Formula & Symmetry & Case & Method & Remark & Result \\
\hline
AlAsSiS & P3m1, trigonal & (0001) in-plane biaxial strain of -0.5% & rev-vdW-DF2 & - & mean atomic volume 22.5 Å^3/atom \\
Si₅Ge₆C & Pm, monoclinic & - & LDA & doubtful: it includes the strain energy of another functional's geometry & formation energy 0.19 eV atom⁻¹ \\
CsOsF6 & R-3m & - & r²SCAN & - & elastic stiffness c44 1.55 GPa; largest on-site spin moment 2.286 μ_B \\
C₆F₈O₄ & P-1, triclinic & - & rVV10 & - & mean atomic volume 11.9 Å^3/atom \\